{"compound": "a single Ta adatom on Pt(100)", "method": "transition-state theory on r2SCAN+rVV10", "remark": "this method missed its lab check on barriers; the adatom is metastable, as it's lower once it enters or rearranges the surface; the prefactor is assumed, and may be tenfold off", "rate per path of exchange with a surface atom (25 °C) [s⁻¹]": 7.8e+09, "rate per path of exchange with a surface atom (100 °C) [s⁻¹]": 2.5e+10, "rate per path of exchange with a surface atom (250 °C) [s⁻¹]": 9.7e+10}
{"compound": "a single Cu adatom on Al(111) under 1.5% of biaxial tension", "method": "transition-state theory on r2SCAN+rVV10", "remark": "not checked against measurements; the prefactor is assumed, and may be tenfold off", "rate per path of exchange with a surface atom (25 °C) [s⁻¹]": 29000, "rate per path of exchange with a surface atom (100 °C) [s⁻¹]": 1.2e+06, "rate per path of exchange with a surface atom (250 °C) [s⁻¹]": 8e+07, "rate per path of exchange with a surface atom (400 °C) [s⁻¹]": 8.2e+08}
{"compound": "lone Ga ad-atom on Au(111)", "method": "transition-state theory on PBEsol with r2SCAN+rVV10's prefactor", "remark": "the same calculation in r2SCAN+rVV10 missed its lab check on barriers; the prefactor is assumed, and may be tenfold off", "rate per path of exchange with a surface atom (25 °C) [s⁻¹]": 2600, "rate per path of exchange with a surface atom (100 °C) [s⁻¹]": 150000, "rate per path of exchange with a surface atom (250 °C) [s⁻¹]": 1.6e+07, "rate per path of exchange with a surface atom (400 °C) [s⁻¹]": 2.1e+08}